Cu (space group Fm-3m), interstitial H paired with Mg substituting for Cu, cell with 108 lattice sites, defect–defect distance 2.02 Å, 4 bridging host atoms, H 5-fold coordinated to Cu; r²SCAN; shortest H-Cu distance: 1.72 Å